According to DFT-PBE, a slab cut parallel to the (001) plane of Al3 Ru2 (thickness ≈ 7 Å) has a work function of 3.41 eV.
According to rev-vdW-DF2, C substituting for N (site 4 of 4) in InB5N6 in Cm (5.56% C) has a net spin moment of the cell of 1 μB and a largest spin moment on one atom of 0.299 μB.
At the HSEsol level, a (112̄0)-oriented surface of Pb1 Se2 Sn1 in #166 (film thickness 4.3 Å) shows an ionization energy of 5.08 eV.
At the DFT-PBEsol level, As2 Ga3 N1 in #156 shows a volume of 18.8 Å³ per atom.
At the TPSS level, a (110)-oriented surface of As2 In3 P1 in #20 (film thickness 5.7 Å) shows an electron affinity of 3.42 eV.
According to DFT-PBE, the (100) surface of TiPtSi2 in Pmn21 (5.4 Å film) has a density of states within about 0.2 eV of the Fermi level of 0.946 states/eV per atom.
According to HSE06@PBE, phosphorus substituting for oxygen (P_O) in tetragonal zirconium(IV) oxide (substitution level 1/16) has a calculated widest gap near the Fermi level of 1.928 eV, a calculated gap between filled and empty levels of 1.290 eV, a net spin moment of the cell of 1 μB and a largest spin moment on one atom of 0.223 μB. Experiment gives undoped ZrO2 (tetragonal, P42/nmc) a band gap of 5.8 eV.
At the DFT-PBEsol level, a neutral silver vacancy (V_Ag) (site 2 of 4) in Ag9 In2 Sn1 in #10 (cell size N_atoms = 24) shows a density of states within about 0.4 eV of the Fermi level of 0.319 states/eV per atom.
At the DFT-PBE level, C substituting for B in LaRu2Al2B in P4/mmm (12.5% C) shows a density of states within about 0.4 eV of the Fermi level of 0.409 states/eV per atom.
At the DFT-PBE level, a neutral O vacancy (site 2 of 4) in BaSrTi2O6 in Amm2 (30-atom cell, from the pure elements) shows a formation energy of 5.36 eV.
At the DFT-PBEsol level, tin substituting for gallium (Sn_Ga) in CuAu-ordered GaInSb₂ (12.5% Sn-doped) shows a lattice constant a of 4.496 Å, a lattice constant c of 6.374 Å, a mean distance from the doped site to its 4 nearest neighbours of 2.866 Å and a change in volume per atom of 2.084 %.
According to PET-OMat-S (machine-learned potential), Cd5 N8 W2 Zn1 in #1 has a formation energy of -0.06 eV per atom.